Task: estimate the PBEsol on rescaled r²SCAN geometries result for a free-standing 0.84 nm diameter [100] nanowire of RhSi (space group P213) (20 atoms per repeat, as Rh10Si10) (remark: this method missed its lab check on elements' work functions).
Answer: work function 4.71 eV

Q: What does rev-vdW-DF2 give for Ti<sub>5</sub>Si<sub>3</sub>(0001) slab with Si/Ti termination and a NH adsorbate layer (surface cell area 1.44 nm²) (remark: the surface itself rearranges; the program warned about an electronic state)?
A: The WF at 12.5 per nm² is 2.80 eV, the layer-averaged Bader charge of the adsorbates at a surface density of 12.5 nm⁻² is -1.32 e, the WF at 14.6 per nm² is 2.72 eV and the layer-averaged Bader charge of the adsorbates at a surface density of 14.6 nm⁻² is -1.35 e.

Q: What does RPBE//r²SCAN+rVV10 give for I adsorbed on clean Ag(111), coverage 6.9 nm⁻² (0.86 nm² surface cell) (remark: a rebuilt layer, which a real surface needn't reach; r2SCAN+rVV10 missed its lab check on level shifts)?
A: The work function is 5.28 eV and the work function change upon surface modification is 1.02 eV.

Q: What does r²SCAN+rVV10 give for one W atom on free-standing graphene with a divacancy whose 4 rim atoms are replaced by N and O in turn (where it lands, in a periodic sheet of 70 atoms)?
A: The WF, atom side is 4.12 eV.

Task: estimate the r²SCAN+rVV10 result for pseudomorphic W on TiN(111) with a full monolayer of O on the next N sites (θ = 2 ML) (remark: an idealized termination).
Answer: work function 4.45 eV, nearest-neighbor distance from the first layer to substrate O 2.16 angstrom, Bader partial charge per atom in the first layer 0.34 e, top-layer spin magnetic moment per atom (Hirshfeld, absolute value) 0.00 μB and surface-layer d-band centre with respect to the Fermi level 0.26 eV

Q: What does rev-vdW-DF2 give for Cl adatom overlayer on Ir(111) (surface cell area 1.03 nm²)?
A: The WF at 15.5 per nm² is 5.05 eV and the layer-averaged Bader charge of the adsorbates at a surface density of 15.5 nm⁻² is -0.17 e.

Task: estimate the rev-vdW-DF2 result for Al(CH<sub>3</sub>) adsorbed on Ru(10-15) (surface cell area 1.35 nm²).
Answer: WF at 0.7 per nm² 4.88 eV, layer-averaged Bader charge of the adsorbates at a surface density of 0.7 nm⁻² 1.04 e, WF at 3.0 per nm² 4.92 eV, layer-averaged Bader charge of the adsorbates at a surface density of 3.0 nm⁻² 1.04 e, WF at 4.4 per nm² 4.81 eV and layer-averaged Bader charge of the adsorbates at a surface density of 4.4 nm⁻² 1.01 e

Q: What does r²SCAN+rVV10 give for an Zn adatom on free-standing bicrystalline graphene with a pentagon-heptagon tilt boundary, θ = 21.8° (landing site, 96 atoms in the sheet supercell)?
A: The WF, atom side is 4.47 eV.

Task: estimate the rev-vdW-DF2 result for an EtCp adlayer on Co/Si-terminated CoSi(100) (surface cell area 1.56 nm²) (remark: lies above a mixture of thinner and denser layers in rev-vdW-DF2).
Answer: WF at 3.2 per nm² 4.12 eV and layer-averaged Bader charge of the adsorbates at a surface density of 3.2 nm⁻² -0.55 e

Task: estimate the r²SCAN+rVV10 result for pseudomorphic Rh/Nb(110) (θ = 3 ML).
Answer: work function 4.65 eV, nearest-neighbor distance from the first layer to substrate Nb 2.61 angstrom, Bader partial charge per atom in the first layer -0.49 e, top-layer spin magnetic moment per atom (Hirshfeld, absolute value) 1.39 μB and surface-layer d-band centre with respect to the Fermi level -1.72 eV

Task: estimate the r²SCAN+rVV10 result for single Rh adatom on suspended graphene with a 555-777 divacancy (3 pentagons, 3 heptagons) (landing site, 70 atoms in the sheet supercell).
Answer: WF, atom side 3.99 eV

Q: What does rev-vdW-DF2 give for the (0001) face of cobalt bearing a layer of surface-bound Me-amd (1.33 nm² cell, Me-amd: N,N'-dimethylacetamidinate)?
A: The WF at 0.8 per nm² is 4.09 eV, the layer-averaged Bader charge of the adsorbates at a surface density of 0.8 nm⁻² is -0.44 e, the WF at 1.5 per nm² is 3.41 eV, the layer-averaged Bader charge of the adsorbates at a surface density of 1.5 nm⁻² is -0.50 e, the WF at 2.3 per nm² is 2.95 eV and the layer-averaged Bader charge of the adsorbates at a surface density of 2.3 nm⁻² is -0.54 e.

Q: What does rev-vdW-DF2 give for an adlayer of CN on Si-terminated TaSi2(10-12) (1.53 nm² cell) (remark: the surface itself rearranges)?
A: The WF at 5.2 per nm² is 6.19 eV and the layer-averaged Bader charge of the adsorbates at a surface density of 5.2 nm⁻² is -1.57 e.

Task: estimate the r²SCAN+rVV10 result for pseudomorphic Mo on clean MgO(100) (θ = 2 ML).
Answer: work function 4.34 eV, nearest-neighbor distance from the first layer to substrate O 2.33 angstrom, Bader partial charge per atom in the first layer -0.02 e, top-layer spin magnetic moment per atom (Hirshfeld, absolute value) 0.00 μB and surface-layer d-band centre with respect to the Fermi level -0.23 eV

Q: What does r²SCAN+rVV10 give for initially bare NiAl(110), after adsorbing 13.0 F per nm² (0.92 nm² cell) (remark: a rebuilt layer, which a real surface needn't reach; this method missed its lab check on level shifts)?
A: The work function is 4.49 eV and the work function change upon surface modification is -0.39 eV.

Q: What does rev-vdW-DF2 give for P adatom overlayer on Rh(211) (surface cell area 1.07 nm²)?
A: The WF at 0.9 per nm² is 5.19 eV, the layer-averaged Bader charge of the adsorbates at a surface density of 0.9 nm⁻² is 0.02 e, the WF at 3.7 per nm² is 5.29 eV, the layer-averaged Bader charge of the adsorbates at a surface density of 3.7 nm⁻² is 0.05 e, the WF at 5.6 per nm² is 5.29 eV and the layer-averaged Bader charge of the adsorbates at a surface density of 5.6 nm⁻² is 0.09 e.

Q: What does PBEsol on rescaled r²SCAN geometries give for a suspended (110)-oriented film, 0.99 nm in thickness, of tetragonal Al<sub>2</sub>Cu (space group I4/mcm, #140) (9 atomic planes, both surfaces truncated at the Al plane 1.35 Å above the next Al plane, ordered array of 4.9 F adatoms per nm² on the upper surface) (remark: this method missed its lab check on elements' work functions)?
A: The mean work function φ (upper and lower surfaces) is 4.36 eV.

Task: estimate the r²SCAN+rVV10 result for pseudomorphic Nb/Mo(100) (1 ML) (remark: the slab's magnetism may be an artefact).
Answer: work function 3.83 eV, nearest-neighbor distance from the first layer to substrate Mo 2.71 angstrom, Bader partial charge per atom in the first layer 0.28 e, top-layer spin magnetic moment per atom (Hirshfeld, absolute value) 0.81 μB and surface-layer d-band centre with respect to the Fermi level 0.59 eV

Q: What does r²SCAN+rVV10 give for Li single atom + V_S(top) + V_S(bottom), nearest pair, in free-standing 1T-TiS<sub>2</sub> monolayer (landing site, 46 atoms in the sheet supercell)?
A: The WF, atom side is 4.92 eV.

Q: What does rev-vdW-DF2 give for a layer of adsorbed O atoms on Si/Ti-terminated C54 TiSi<sub>2</sub>(131) (lattice parameters a < b < c) (surface cell area 1.11 nm²) (remark: the surface itself rearranges)?
A: The WF at 8.1 per nm² is 5.28 eV, the layer-averaged Bader charge of the adsorbates at a surface density of 8.1 nm⁻² is -1.50 e, the WF at 10.9 per nm² is 5.38 eV and the layer-averaged Bader charge of the adsorbates at a surface density of 10.9 nm⁻² is -1.52 e.

Task: estimate the PBEsol on rescaled r²SCAN geometries result for a free-standing 1.78 nm thick (101) film of WSi2 (space group I4/mmm) (18 atomic layers, both faces Si-terminated and cut 0.99 Å above the next W layer) (remark: this method missed its lab check on elements' work functions).
Answer: work function 5.10 eV

Q: What does rev-vdW-DF2 give for B adatom overlayer on Mo(110) (surface cell area 1.12 nm²) (remark: lies above a mixture of thinner and denser layers in rev-vdW-DF2)?
A: The WF at 16.9 per nm² is 5.41 eV and the layer-averaged Bader charge of the adsorbates at a surface density of 16.9 nm⁻² is -0.30 e.

Q: What does rev-vdW-DF2 give for the SiH adlayer on the Si-terminated NiSi<sub>2</sub>(111) surface (surface cell area 1.15 nm²) (remark: lies above a mixture of thinner and denser layers in rev-vdW-DF2)?
A: The WF at 3.5 per nm² is 4.30 eV and the layer-averaged Bader charge of the adsorbates at a surface density of 3.5 nm⁻² is 0.11 e.

Task: estimate the rev-vdW-DF2 result for AlCl adsorbed on Cu(111) (surface cell area 0.9 nm²) (remark: the surface itself rearranges; at best metastable in rev-vdW-DF2).
Answer: WF at 13.3 per nm² 5.83 eV and layer-averaged Bader charge of the adsorbates at a surface density of 13.3 nm⁻² 0.70 e

Q: What does rev-vdW-DF2 give for an overlayer of CH<sub>3</sub>O on Si-terminated TiSi(210) (b < c < a setting) (surface cell area 0.97 nm²) (remark: the surface itself rearranges; at best metastable in rev-vdW-DF2; may be far too high, as forms that rebuild the surface were set aside)?
A: The WF at 14.4 per nm² is 2.30 eV and the layer-averaged Bader charge of the adsorbates at a surface density of 14.4 nm⁻² is -0.80 e.

Task: estimate the rev-vdW-DF2 result for HCOO adsorbed on Ni(111) (surface cell area 0.85 nm²).
Answer: WF at 8.3 per nm² 5.01 eV, layer-averaged Bader charge of the adsorbates at a surface density of 8.3 nm⁻² -0.55 e, WF at 9.4 per nm² 5.78 eV and layer-averaged Bader charge of the adsorbates at a surface density of 9.4 nm⁻² -0.55 e

Q: What does r²SCAN+rVV10 give for pseudomorphic Rh/Zr(0001) (θ = 2 ML) (remark: the slab's magnetism may be an artefact)?
A: The work function is 4.48 eV, the nearest-neighbor distance from the first layer to substrate Zr is 2.64 angstrom, the top-layer spin magnetic moment per atom (Hirshfeld, absolute value) is 1.44 μB and the surface-layer d-band centre with respect to the Fermi level is -1.48 eV.

Q: What does rev-vdW-DF2 give for NiSi(111) slab with Ni/Si termination and a SiF adsorbate layer (surface cell area 1.16 nm²) (remark: the surface itself rearranges; at best metastable in rev-vdW-DF2)?
A: The WF at 11.2 per nm² is 6.17 eV and the layer-averaged Bader charge of the adsorbates at a surface density of 11.2 nm⁻² is 0.09 e.

Q: What does rev-vdW-DF2 give for an adlayer of cod on Si-terminated IrSi(011) (axes b < a < c) (1.57 nm² cell, cod: 1,5-cyclooctadiene)?
A: The WF at 0.6 per nm² is 4.47 eV, the layer-averaged Bader charge of the adsorbates at a surface density of 0.6 nm⁻² is -1.29 e, the WF at 1.3 per nm² is 4.15 eV, the layer-averaged Bader charge of the adsorbates at a surface density of 1.3 nm⁻² is -1.34 e, the WF at 1.9 per nm² is 4.16 eV and the layer-averaged Bader charge of the adsorbates at a surface density of 1.9 nm⁻² is -1.29 e.

Task: estimate the r²SCAN+rVV10 result for pseudomorphic Nb/Au(111) (θ = 3 ML).
Answer: work function 4.77 eV, nearest-neighbor distance from the first layer to substrate Au 2.86 angstrom, Bader partial charge per atom in the first layer 0.38 e, top-layer spin magnetic moment per atom (Hirshfeld, absolute value) 0.00 μB and surface-layer d-band centre with respect to the Fermi level 0.90 eV

Task: estimate the RPBE//r²SCAN+rVV10 result for initially bare cubic TaN(100), after adsorbing 7.8 F per nm² (0.77 nm² cell) (remark: r2SCAN+rVV10's magnetism here may be an artefact; the starting surface has a lower form).
Answer: work function 6.05 eV and work function change upon surface modification 3.11 eV

Task: estimate the rev-vdW-DF2 result for an adlayer of atomic F on Al/Rh-terminated RhAl(110) (1.01 nm² cell).
Answer: WF at 1.0 per nm² 5.44 eV, layer-averaged Bader charge of the adsorbates at a surface density of 1.0 nm⁻² -0.88 e, WF at 4.0 per nm² 5.74 eV, layer-averaged Bader charge of the adsorbates at a surface density of 4.0 nm⁻² -0.84 e, WF at 5.9 per nm² 6.34 eV and layer-averaged Bader charge of the adsorbates at a surface density of 5.9 nm⁻² -0.84 e